Computed values

Ru(0001) slab with H adatoms in threefold fcc sites at full monolayer coverage, B atom (bonded to 4 H, and to 3 Ru of the surface) of intact adsorbed BH3, at a coverage of 0.99/nm² by r2SCAN on r2SCAN+rVV10 geometries (remark: a bond of the surface opens) → Bader charge on B in the ground state 1.36 e, net Bader charge of the core-ionized boron atom, core-hole charge included -0.28 e, increase in the adsorbate's Bader electron population with the core hole (an overestimate of the charge transfer) 0.85
Ni2Si (Pnma), B_i diffusion, at the highest-energy transition state for diffusion along [010], B coordinated by 4 Ni and 2 Si by DFT (r2SCAN) → q_Bader(B) -1.01 e, B Bader volume 8.7 Å^3
w-AlN, B_Al–Ca_Al pair, charge -1, atom: B with 3 N at 1.45 to 1.57 Å, part of the defect by DFT (r2SCAN) → ground-state Bader charge of B 2.15 e
h-BN (P63/mmc), C_B–V_B pair, using measured cell parameters, net charge -2 by DFT (r2SCAN) → Q_B (Bader, single atom at r = 2.5 Å from the defect centre) 2.22 e, Q_B (Bader, single atom at r = 2.6 Å from the defect centre) 2.24 e, Q_N (Bader, single atom at r = 2.8 Å from the defect centre) -2.20 e, average Bader charge of 2 B atoms 2.8 Å from the defect center 2.19 e, Q_N (Bader, single atom at r = 3.0 Å from the defect centre) -2.21 e, Q_N (Bader, single atom at r = 3.1 Å from the defect centre) -1.82 e